compound  system  theory  remark  highest energy on the proposed pathway, relative to the vapor-phase reactant [eV]
surface step AlH$_{3}$(N(CH$_{3}$)$_{3}$)* → N(CH$_{3}$)$_{3}$* + AlH$_{3}$* on Al-precovered Ru(0001) (13.8 Al per nm²)  1.02 nm² cell  rev-vdW-DF2  this method missed its lab check on clean surfaces' barriers; the surface itself rearranges; no saddle, as the path falls straight to the products  -0.82
MoO$_{2}$I$_{2}$* → MoO$_{2}$I* + I* on Mo(110) precovered with 10.7 Si/nm²  1.12 nm² cell  rev-vdW-DF2  this method missed its lab check on clean surfaces' barriers; no saddle, and the path may rise further; a reactant or product has no intact minimum  -3.26